| Formula | Symmetry | System | Method | Result | measured |
|---|---|---|---|---|---|
| PdSb4 | Ccce | - | r2SCAN+rVV10 | theoretical bandgap energy 0.0 eV | - |
| rock-salt TiN | Fm-3m | at 6 GPa | revPBE | density of states N(E) averaged over approximately EF ± 0.2 eV 0.422 states/eV per atom; mean Fermi speed 7.059 10⁵ m/s; direction-averaged ωp 7.708 eV; bulk resistivity × MFP, directional mean 6.024 10⁻¹⁶ Ω m² | TiN (Fm-3m) at ambient pressure: plasma energy = 7 eV |